First-principles data

When a neutral La interstitial (La(i)) in LaSc3Zn4 (#123) (32-atom cell) is calculated with DFT (r2SCAN), the maximum displacement of a host atom from its unrelaxed position is 1.321 angstrom.
When Ga on the Al site (Ga(Al)) (site 2 of 3) in Al3In2P5 (#8) (1 in 9) is calculated with DFT (PBEsol), the substitution energy E_sub is 0.4 eV.
When Hf on the vanadium site (Hf(V)) in Co3V (#221) (1 in 8) is calculated with hybrid DFT (HSE06) (remark: doubtful: it includes the strain energy of another functional's geometry), the substitution energy E_sub is -0.3 eV.
When a neutral Au vacancy (V(Au)) in AuGa6Y (#123) (32-atom cell) is calculated with r²SCAN+SOC, the electronic DOS in a window of about ±0.4 eV centered on the Fermi energy is 0.266 states/eV per atom.